DFT results

With DFT (LDA), we obtain for hexagonal O₃W (space group P6₃, No. 173) a heat of formation of -2.41 eV atom⁻¹. Measurements on O3W (P21/c) find a formation enthalpy of -200.84 kcal/mol, or -2.1773 eV/atom (298 K).
With optB86b-vdW, we obtain for PbGe2Br3Cl3 (space group P1) a heat of formation of -0.88 eV atom⁻¹.
Calculations on Zn2Pt3O8 (space group R-3m) with DFT-r2SCAN yield a heat of formation of -0.85 eV atom⁻¹.
Calculations on hexagonal HTe₂Y₂ (space group P6̄m2, No. 187) with r²SCAN+rVV10 yield a heat of formation of -1.45 eV atom⁻¹.
With DFT-r2SCAN, we obtain for orthorhombic O₄Se₃Sm₄ (space group Amm2, No. 38) a heat of formation of -3.07 eV atom⁻¹.
Calculations on rhombohedral C₃O₄Ti₆ (space group R3̄m, No. 166) with r²SCAN+rVV10 yield a heat of formation of -2.09 eV atom⁻¹.
Calculations on rhombohedral GeRh₃Y₂ (space group R3̄m, No. 166) with DFT-r2SCAN yield a heat of formation of -0.93 eV atom⁻¹.
Calculations on orthorhombic AsNiPo₂Th (space group Cmcm, No. 63) with r²SCAN+rVV10 yield a heat of formation of -0.70 eV atom⁻¹.
With DFT-r2SCAN, we obtain for tetragonal AcIn₂La₅ (space group I4/mmm, No. 139) a heat of formation of -0.36 eV atom⁻¹.
With DFT-r2SCAN, we obtain for rhombohedral F₆PbSr (space group R3̄, No. 148) a heat of formation of -2.92 eV atom⁻¹.
Calculations on monoclinic ClNbSe (space group C2/m, No. 12) with r²SCAN+D4 yield a heat of formation of -1.31 eV atom⁻¹.
With r²SCAN+rVV10, we obtain for tetragonal AuBaLi₅ (space group P4/mmm, No. 123) a heat of formation of -0.15 eV atom⁻¹.
Calculations on SrZn2N2 (space group P-3m1) with DFT-HSE06 yield a heat of formation of -0.29 eV atom⁻¹.
With DFT-PBE, we obtain for Au3Tl2Bi (space group P-6m2) a heat of formation of 0.05 eV atom⁻¹.
With DFT-r2SCAN, we obtain for hexagonal PtRbTl (space group P6₃/mmc, No. 194) (spin-unpolarized) a heat of formation of -0.14 eV atom⁻¹.
With r²SCAN+rVV10, we obtain for K2HF (space group P4/mmm) a heat of formation of -1.63 eV atom⁻¹.
With DFT-r2SCAN, we obtain for InCr3Se6 (space group R-3) a heat of formation of -0.77 eV atom⁻¹.
Calculations on orthorhombic O₅SZr (space group Cmc2₁, No. 36) with r²SCAN+D4 yield a heat of formation of -2.44 eV atom⁻¹.
With DFT-r2SCAN, we obtain for rhombohedral La₂O₅Th (space group R3̄m, No. 166) a heat of formation of -3.87 eV atom⁻¹.
Calculations on tetragonal Ge₂Re (space group I4/mmm, No. 139) with DFT-r2SCAN yield a heat of formation of 0.28 eV atom⁻¹. In experiments on Ge2Re (phase not stated), the formation enthalpy is -8.37 kJ/mol, or -0.0289 eV/atom (vapor-tension measurements).
Calculations on tetragonal AsCdK (space group P4/nmm, No. 129) with r²SCAN+rVV10 yield a heat of formation of -0.56 eV atom⁻¹.
Calculations on trigonal AuSe₂ (space group P3̄m1, No. 164) with r²SCAN+rVV10 yield a heat of formation of 0.02 eV atom⁻¹.
Calculations on orthorhombic CaIn₄Ir (space group Pmma, No. 51) with DFT-r2SCAN yield a heat of formation of -0.47 eV atom⁻¹.
With DFT-r2SCAN, we obtain for ScZrTiAl3 (space group R-3m) a heat of formation of -0.49 eV atom⁻¹.
Calculations on orthorhombic Cl₂NaO₄Sb₃ (space group Amm2, No. 38) with r²SCAN+rVV10 yield a heat of formation of -1.56 eV atom⁻¹.
With DFT-r2SCAN, we obtain for tetragonal PPd₅Sn (space group P4/mmm, No. 123) a heat of formation of -0.55 eV atom⁻¹.
Calculations on tetragonal Au₂CaO₄ (space group I4₁/a, No. 88) with DFT-r2SCAN yield a heat of formation of -1.24 eV atom⁻¹.
With r²SCAN+rVV10, we obtain for BaC4O4 (space group C2/m) a heat of formation of -1.27 eV atom⁻¹.
With DFT-r2SCAN, we obtain for monoclinic Au₃HgSr₂ (space group Cm, No. 8) a heat of formation of -0.73 eV atom⁻¹.
Calculations on orthorhombic CKNO (space group Amm2, No. 38) with DFT-r2SCAN yield a heat of formation of -1.02 eV atom⁻¹.
With DFT-HSE06, we obtain for MgZnO2 (space group R-3m) a heat of formation of -2.11 eV atom⁻¹.
With DFT-PBEsol, we obtain for cubic Ni₄Pb₃TlZr₄ (space group P4̄3m, No. 215) a heat of formation of -0.38 eV atom⁻¹.